vanadium mononitride [P-6m2], tantalum impurity atoms dissolved, element-rich limits at μ$_i$ = μ$_i$(pure element) or where a vacancy formation energy reaches zero, other compounds neglected by PBEsol on r2SCAN geometries (remark: the same calculation in r2SCAN missed its lab check) -> activation energy for V-vacancy-mediated diffusion at equilibrium under V-rich conditions, referenced to the most stable site 7.40 eV, activation energy for V-vacancy-mediated diffusion at equilibrium under N-rich conditions, referenced to the most stable site 4.64 eV
Al$_2$SiO$_5$ on (0001) GaN, Ga atom (bonded to 3 N at 1.87 to 1.89 Å and 1 H at 1.95 Å; bonded to the added H; 3.4 Å into the GaN from the interface at the N face (000-1) of GaN) at interstitial H (charge +1; 5.4 Å into the GaN from the interface at the N face (000-1) of GaN) in a stack by r2SCAN ΔSCF on HSE06 geometries (remark: atoms' shifts narrowly missed their lab check; one small model of the interface) -> defect-induced shift in the Ga 2p binding energy of the same atom 1.21 eV
(111)-oriented CoSi$_2$ with a bare surface ending in the atomic planes Si, Co, Si, Si atom (bonded to 3 H, and to Co and Si of the surface) of intact adsorbed SiH3, coverage = 0.91/nm2 by r2SCAN+rVV10 -> smallest bond length d(Si–H) 1.49 Å, maximum Si–H bond length 1.70 Å, silicon–cobalt bond distance to the surface 2.22 Å, d(Si_ads–Si_surf) 2.45 Å, Δz above the uppermost heavy atom of the adsorbate-free surface 1.7 Å
8-formula-unit CaTiO$_3$ perovskite supercell with 2 Sr substituted for Ca and 2 Hf for Ti, one SQS, cell shape and volume relaxed to zero stress, space group Cc by r2SCAN+rVV10 (remark: not checked against measurements) -> CN_eff(Ca) 7.3, greatest distance of any Ca atom from its ideal site 0.47 Å, mean Ti–X distance (X = bonded atom) 1.940 Å, shortest Ti–ligand distance 1.818 Å, CN_eff(Ti) 5.5, greatest distance of any Ti atom from its ideal site 0.18 Å
a-InGaZnO$_4$ with OH coverage of 6.9 nm⁻², C atom (bonded to 2 H, C and Zn; one of 2 alike) of intact adsorbed ZnEt2, coverage = 0.43/nm2 by r2SCAN+rVV10 (remark: one small patch, and a learned potential made the glass; the surface is metastable, as it has a lower form) -> bond length d(C-H) 1.10 Å, bond length d(C-C) 1.53 Å, bond length d(C-Zn) 1.96 Å, Δz above the uppermost heavy atom of the adsorbate-free surface 0.8 Å
4H-silicon carbide [P6$_3$mc], ($\mathrm{F_{i}}$–$\mathrm{Mg_{Si}}$) defect complex, h configuration on the Si sublattice, M(q = -1) = 0 μ_B, M(q = -2) = 1 μ_B, with the q = -1 state metastable by DD-r2SCAN (remark: one charge is never the lowest (negative U)) -> (-/2-) CTL above the VBM 2.13 eV, (-/2-) CTL below the CBM 1.37 eV
low-cristobalite SiO$_2$ (101) facet terminated by single silanols at 4.9/nm², C atom (bonded to 3 H and Ga; one of 2 alike) of intact adsorbed GaMe2(OiPr), coverage = 0.61/nm2 by PBEsol ΔSCF on r2SCAN+rVV10 geometries (remark: not checked against measurements) -> core-level C 1s binding-energy shift (relative to C bonded to 3 H and Ga in gaseous GaMe2(OiPr), a mean over 2 such atoms) -0.67 eV
periclase (magnesia), ($\mathrm{Sc_{Mg}}$–$\mathrm{B_{Mg}}$) defect complex, charge +1, spin 1/2, about Cs symmetry, nucleus: O with 6 Mg at 2.09 to 2.12 Å, 2.99 Å from the atom with the most spin by PBEsol on HSE06 geometries -> ¹⁷O isotropic hyperfine coupling constant -15.6 MHz, anisotropic ¹⁷O hyperfine coupling constant b (A∥ = a + 2b) -0.36 MHz, electric quadrupole interaction constant eQV_zz/h of O-17 0.40 MHz, net unpaired spin inside the atomic Voronoi polyhedron 0.004 electrons
amorphous In-Ga-O with In:Ga = 1:1, O atom (bonded to 3 In at 2.05 to 2.12 Å), non-defective cell, melt-quench realization 5 by r²SCAN (remark: such values missed their lab check; a learned potential made the glass) -> C_Q(¹⁷O) 4.55 MHz, η$_Q$ 0.75
amorphous In-Ga-O with In:Ga = 2:1, Ga atom (bonded to 4 O at 1.78 to 1.87 Å), non-defective cell, melt-quench realization 8 by r²SCAN (remark: such values missed their lab check; a learned potential made the glass; the sign means little, as η is near 1) -> gallium-71 quadrupolar coupling C_Q 14.9 MHz, η$_Q$ 0.97
bare GaN(10-10) surface, band of the Mo-O stretch of O bonded to Ga and Mo (one mode per cell) at the reacting site after the step MoO2Cl2 → MoO2Cl* + Cl*, cell area 1.0 nm² by rev-vdW-DF2 (remark: the product may have lower forms) -> mean bond distance of the stretching bonds 1.793 Å
gaseous InMe2(OMe), name: methoxodimethylindium by binary-encounter-Bethe (BEB) theory on G0W0 levels//ωB97X-D3(BJ) (remark: not checked against measurements) -> k$_{ion}$ (Maxwellian electrons, k$_{BT}$ = 2 eV) 4.3e-16 m³/s, k$_{ion}$ (Maxwellian electrons, k$_{BT}$ = 3 eV) 3.4e-15 m³/s, k$_{ion}$ (Maxwellian electrons, k$_{BT}$ = 5 eV) 2.1e-14 m³/s, k$_{ion}$ (Maxwellian electrons, k$_{BT}$ = 10 eV) 1.1e-13 m³/s
hexagonal boron nitride, ($\mathrm{N_{B}}$–$\mathrm{Al_{B}}$) defect complex, at the measured lattice, charge +1, spin 1/2, about C1 symmetry, nucleus: B with 3 N at 1.43 to 1.47 Å, 2.48 Å from the atom with the most spin by r2SCAN on HSE06 geometries -> e²qQ/h for ¹¹B 3.48 MHz, net unpaired spin inside the atomic Voronoi polyhedron 0.012 electrons
wurtzite aluminum nitride [P6$_3$mc], ($\mathrm{H_{i}}$–$\mathrm{Hf_{Al}}$) defect complex, charge +1, spin 1/2, about Cs symmetry, nucleus: Al with 4 N at 1.88 to 1.90 Å, 4.06 Å from the atom with the most spin by HSE06 (remark: this charge is never the stable one; the isotropic part lacks core polarization) -> a$_{iso}$(²⁷Al) 20.0 MHz, axial part b of the aluminum-27 hyperfine interaction (A∥ = A$_{iso}$ + 2b) 2.25 MHz
atomic Rh adsorbed on Al/Rh-terminated RhAl(110) precovered with 4.0 Al(CH3) per nm², surface cell area 1.01 nm² by rev-vdW-DF2 -> net atoms-in-molecules (AIM) charge of the adsorbate -2.15 e, work function shift upon adsorption 0.36 eV, top harmonic vibrational frequency of the adsorbed species 171 1/cm
bilayer of GaSe-type Ga2SeTe (Se-Ga-Ga-Te from the bottom) on SnSe2 in AbC AccA stacking, anion positions in capital letters, lowest plane first, strained to remove the lattice mismatch by r2SCAN+rVV10 (remark: not checked against measurements) -> d$_{int}$ (distance between the layers' facing atomic planes) 3.205 Å, ΔV (top vacuum − bottom vacuum) 431.3 mV, wavenumber of the rigid-layer shear mode 13.6 1/cm, layer-breathing phonon frequency with the layers treated as rigid 24.9 1/cm, electron transfer from the bottom layer to the top layer -2.94 ×10¹² cm⁻²
F-terminated amorphous HfO$_2$ (6.7 F nm⁻²), F atom (bonded to 2 Hf of the surface) of reacted XeF2 (split into Xe (with no bond to the surface) and 2 × F (on Hf)), coverage = 0.84/nm2 by HSE06 ΔSCF on r2SCAN+rVV10 geometries (remark: its lab check passed, but had no case like this; one small patch, and a learned potential made the glass; the surface is metastable, as it has a lower form; other products may be lower) -> F 1s binding energy (referenced to the vacuum level of the adsorbate-free surface, calibrated to one measured line) 691.54 eV
C-type Sc₂O₃, Na dopant on a Sc site, at the 8a Wyckoff position with 6 O nearest neighbours, average distance 2.12 Å by r2SCAN with HSE06 band edges + a polaron self-interaction correction (remark: a charge may not be stable; such peaks were too low in GaN) -> emission peak energy for radiative electron capture in charge state -1 3.28 eV
an interstitial O2 molecule in amorphous In-Ga-Zn oxide (In:Ga:Zn = 2:1:1), mean over sites beside voids, Fermi level at the conduction band minimum, against O2 gas by DD-PBE0 (remark: a learned potential made the glass; not checked against measurements, and a related check on crystals missed; without dispersion) -> formation energy in charge state -1 0.11 eV
amorphous Ga-Zn oxide (Ga:Zn = 1:2), Zn atom (bonded to 4 O; to 3 O without the defect; 2.74 Å from the defect) at interstitial H (charge -1; as a hydroxyl; nearest metals Ga at 2.4 Å, Zn at 2.5 Å, Zn at 2.5 Å, Zn at 2.7 Å and Zn at 2.7 Å) by r²SCAN (remark: not checked against measurements; a learned potential made the glass; metals trap two of the electrons, and in HSE06 such forms are almost never as stable as charge +1; includes a lasting rearrangement of the glass; without the cell's charged background, about 0.2 eV higher per unit of positive charge; with the core hole its sign may differ) -> initial-state ΔBE(Zn 1s) vs. the Zn mean in the defect-free film 0.53 eV, defect-induced initial-state shift in the Zn 1s binding energy of the same atom -0.29 eV
ReF$_6$ + TiCl$_4$ → ReClF$_5$ + TiCl$_3$F (gas-phase ligand exchange) by r2SCAN-D4//ωB97X-D3(BJ) (remark: not checked against measurements; strong spin-orbit coupling is left out) -> transition-state enthalpy at 298 K relative to the separated reactants, doublet path, step 2 of 2 47.6 kJ/mol
Si(100)-(2×1), with one H on each dimer atom, etch step (*Si)2(*SiH)SiH + H(g) → (*Si)(*SiH)SiH2 + *Si• (H• breaking the Si-Si back bond; biaxially strained by -2%), 1.14 nm² cell by HSE06-D3(BJ)//r2SCAN+rVV10 with a ωB97M-V cluster correction (remark: not checked against measurements) -> reaction energy from separated reactants to product -0.93 eV
the intermediate in the aqueous oxidation of the Si-Si bond of Si(OH)3-SiH2PH2 (a cluster model of phosphorus-doped silicon) by HO2⁻, 3 further explicit waters, etchant at 1 mol/L, multistep oxidation; at this point: adduct by B3LYP-D4/C-PCM -> r(Si–Si_leaving) 2.377 Å
amorphous Ga-Zn-O with Ga:Zn = 2:1, Zn atom (bonded to 4 O; 3.76 Å from the defect) at an O vacancy holding one H (charge +1; as H on metal; the missing O was bonded to 2 Ga and 1 Zn; nearest metals Ga at 1.9 Å, Zn at 2.0 Å, Ga at 2.5 Å, Ga at 2.5 Å and Zn at 3.5 Å) by r²SCAN (remark: not checked against measurements; a learned potential made the glass; includes a lasting rearrangement of the glass; without the cell's charged background, about 0.2 eV higher per unit of positive charge; with the core hole its sign may differ) -> initial-state ΔBE(Zn 1s) vs. the Zn mean in the defect-free film -0.17 eV, defect-induced initial-state shift in the Zn 1s binding energy of the same atom -0.01 eV